Formula & Space group & Case & Functional & Result \\
\hline
Li$_{2}$Al$_{2}$SiGe$_{3}$O$_{12}$ & P1 & -1.6% uniaxial strain along [100] & HSE06@PBE & theoretical band gap 5.5 eV \\
WMoN2 & P-3m1 & - & DFT-PBEsol & unit-cell edge length a 2.832 Å; length of lattice vector c 5.694 Å; mass density 12.92 g/cm³; average nearest-neighbor distance ⟨d$_{NN}$⟩ 2.166 Å; shortest N–neighbor distance in the first coordination shell 2.164 Å; d$_{max}$ from N to its first coordination shell 2.172 Å \\